Simulation summary

(110) Sc4FeZn3 surface (P4/mmm, #123), film 6.8 angstroms in thickness by DFT-PBEsol => work function 3.85 eV
Ti3TaAl4 (C2/m, #12) by DFT-PBEsol => density of states within about 0.4 eV of the Fermi level 0.761 states/eV per atom
ScW (P4/nmm, #129) by HISS => density of states within about 0.2 eV of the Fermi level 0.622 states/eV per atom, mean Fermi velocity 3.677 10⁵ m/s
Ni3AuInBi (P3m1, #156) by MS-PBEl (remark: doubtful: it includes the strain energy of another functional's geometry) => energy of formation 0.05 eV/atom